First-principles data

With PBE+D3, we obtain for the (11-20) surface of ZnSnN2 [P-6m2] (3.6 Å film) a density of states within about 0.2 eV of the Fermi level of 0.224 states/eV per atom.

Calculations on the NbS (11-20) surface [P-6m2] (film thickness 8.2 Å) with WC yield a density of states within about 0.2 eV of the Fermi level of 0.841 states/eV per atom.

Calculations on the PdNiGe2 (010) surface [P21/m] (film thickness 3.6 Å) with GGA-PBE yield a density of states within about 0.2 eV of the Fermi level of 0.622 states/eV per atom.

With GGA-PBEsol, we obtain for Janus PtSSe [P3m1] (remark: doubtful) a density of states within about 0.2 eV of the Fermi level of 0.173 states/eV per atom.

With BLYP, we obtain for the BaCoFeAs2 (100) surface [I-4m2] (film thickness 5.8 Å) (remark: doubtful) a density of states within about 0.2 eV of the Fermi level of 1.079 states/eV per atom.

With GGA-PBEsol, we obtain for the Co2Cu2Al (110) surface [Imm2] (film thickness 6.2 Å) a density of states within about 0.2 eV of the Fermi level of 0.782 states/eV per atom, a spin polarisation near the Fermi level of -47.82 % and a largest spin moment on one atom of 1.607 μB.

With GGA-PBEsol, we obtain for the (0001) surface of C40 NbSi2 [P6422] (8.8 Å film) a density of states within about 0.2 eV of the Fermi level of 0.763 states/eV per atom.

Calculations on LiAlSi [P4/nmm] with rev-vdW-DF2 yield a density of states within about 0.2 eV of the Fermi level of 0.147 states/eV per atom.

With PBE+rVV10L, we obtain for the (11-20) surface of CoPd [P-6m2] (9.3 Å film) a density of states within about 0.2 eV of the Fermi level of 1.230 states/eV per atom, a spin polarisation near the Fermi level of -78.25 % and a largest spin moment on one atom of 2.005 μB.

Calculations on the B27 FeB (010) surface (film thickness 5.9 Å) with GGA-PBE yield a density of states within about 0.2 eV of the Fermi level of 0.944 states/eV per atom, a spin polarisation near the Fermi level of -40.45 % and a largest spin moment on one atom of 1.598 μB.

With r²SCAN, we obtain for the (101) surface of ThCr2Si2-type BaRh2As2 [I4/mmm] (11.5 Å film) a density of states within about 0.2 eV of the Fermi level of 0.464 states/eV per atom.

With GGA-PBE, we obtain for a (100)-oriented slab of VO2 (≈9 Å thick, O → Se substitution at the outermost O sites) a density of states within about 0.2 eV of the Fermi level of 0.465 states/eV per atom, a spin polarisation near the Fermi level of 72.80 % and a largest spin moment on one atom of 1.063 μB.